Calculated properties

cubic ruthenium gallium germanide (RuGaGe) in F-43m was studied in PBEsol (remark: without LO-TO splitting), where its ω_max(Γ) equals 186 cm-1.

trigonal GeZr2S3Se3 in P3m1 (-1.5% (10-10) biaxial strain) was studied in rVV10 (remark: without LO-TO splitting), where its ω_max(Γ) equals 320 cm-1.

CuTi2As3 in P-4m2 was studied in r²SCAN (remark: without LO-TO splitting), where its ω_max(Γ) equals 288 cm-1.

Nb11Os in Immm was studied in r²SCAN (remark: without LO-TO splitting), where its ω_max(Γ) equals 238 cm-1.

Within PBEsol, HfAuCu4 in F-43m (+1% biaxial strain in the (001) plane) (remark: without LO-TO splitting) is found to have an ω_max(Γ) of 339 cm-1.

tetragonal scandium copper rhodium silicide (ScCuRhSi2) in I-4m2 was studied in r²SCAN (remark: without LO-TO splitting), where its ω_max(Γ) equals 494 cm-1.

tetragonal Cu4S3O in I-42m (at 7.5 GPa) was studied in HSE06 (remark: without LO-TO splitting), where its ω_max(Γ) equals 459 cm-1.

Within PBEsol, trigonal beryllium cadmium zinc telluride (Be4CdZn3Te8) in P3m1 (remark: without LO-TO splitting) is found to have an ω_max(Γ) of 485 cm-1.

rhombohedral In4PBiSb2 in R3m was studied in PET-OMAD-S (machine-learned potential) (remark: without LO-TO splitting), where its ω_max(Γ) equals 293 cm-1.

Within PBEsol, antiperovskite Sc3InN in Pm-3m (-1% uniaxial strain along [111]) (remark: without LO-TO splitting) is found to have an ω_max(Γ) of 495 cm-1.

tetragonal calcium cobalt phosphide (CaCo2P2) in I4/mmm was studied in PET-OMat-S (machine-learned potential) (remark: without LO-TO splitting), where its ω_max(Γ) equals 358 cm-1.

orthorhombic titanium tungsten carbide (TiW2C2) in Immm was studied in SevenNet-l3i5 (machine-learned potential) (remark: without LO-TO splitting), where its ω_max(Γ) equals 622 cm-1.

monoclinic Li2Ga2S3Se in C2 (shear strain of +2.25% between the [001] and [010] directions) was studied in r²SCAN (remark: without LO-TO splitting), where its ω_max(Γ) equals 376 cm-1.

Within PBEsol, rhombohedral CuSbF6 in R-3 (remark: without LO-TO splitting) is found to have an ω_max(Γ) of 484 cm-1.

LuScSe2BrCl in Pmm2 (on the lattice of LuScS2BrCl) was studied in SevenNet-l3i5+D3(BJ) (machine-learned potential) (remark: without LO-TO splitting), where its ω_max(Γ) equals 284 cm-1.

rhombohedral indium gallium aluminum antimonide (In2GaAl2Sb5) in R3m (at 1 GPa) was studied in PBEsol (remark: without LO-TO splitting), where its ω_max(Γ) equals 321 cm-1.

Within rVV10, trigonal SnPtS2Se2 in P-3m1 (remark: without LO-TO splitting) is found to have an ω_max(Γ) of 302 cm-1.

Within r2SCAN+D3(BJ), trigonal Zr3S4Te2 in P3m1 (-1% (0001) biaxial strain) (remark: without LO-TO splitting) is found to have an ω_max(Γ) of 336 cm-1.

monoclinic ScBrI2 in Cm was studied in HSE06+D3 (remark: without LO-TO splitting), where its ω_max(Γ) equals 342 cm-1.

Within PBEsol, tetragonal Al3NAs2 in I-4m2 (+4.5% (001) biaxial strain) (remark: without LO-TO splitting) is found to have an ω_max(Γ) of 445 cm-1.

Within PBEsol, orthorhombic cesium bismuth fluoride (CsBi2F7) in Cmmm (ε_[001] = +0.75%, uniaxial) (remark: without LO-TO splitting) is found to have an ω_max(Γ) of 445 cm-1.

cubic VWTaRu intermetallic in F-43m was studied in r²SCAN (remark: without LO-TO splitting), where its ω_max(Γ) equals 226 cm-1.

Within HSE06, orthorhombic Ir2PtCuAl4 intermetallic in C222 (remark: without LO-TO splitting) is found to have an ω_max(Γ) of 481 cm-1.

V4FeW3 in Im-3m (+5.4% shear strain between [110] and [001]) was studied in HSE06 (remark: without LO-TO splitting), where its ω_max(Γ) equals 338 cm-1.